DFT results

Crystal	Symmetry	System	Method	Remark	Result
Σ3 (77-8)//(-1-14) asymmetric tilt boundary about [1-10] in body-centered cubic tantalum	-	-	LAK + Landauer transport	the same calculation in r2SCAN missed its lab check	specific resistance 0.477 fΩ m²; mean probability of electron backscattering into the (77-8) grain for incidence from that grain 43.2 %; mean probability of electron backscattering into the (-1-14) grain for incidence from that grain 44.9 %; conductance per area from the Landauer formula 0.9244 ×10¹⁵ S/m²
Al3Sc	Pm-3m	dissolved Ga, rich limits set by the pure elements or spontaneous vacancies, ignoring other compounds	optB86b-vdW on r²SCAN geometries	the same calculation in r2SCAN missed its lab check	equilibrium activation energy for diffusion by the Al vacancy mechanism, relative to its most stable site (Al-rich limit) 2.37 eV; Q (V_Al mechanism, equilibrium, Sc-rich, from the most stable site) 1.73 eV